Computed values

NaGaO2 (R-3m) (+2% biaxial strain in the (0001) plane) was studied in PBEsol, where its strain energy equals 8.293 meV/atom and its ⟨σ∥⟩ (tension positive) equals 6.489 GPa.

ordered BaS0.2Se0.8 (Immm) (uniaxial ε_[010] = +2.4%, ε⊥ = 0) was studied in LDA, where its strain energy equals 6.310 meV/atom and its σ_uniaxial (tensile > 0) equals 2.393 GPa.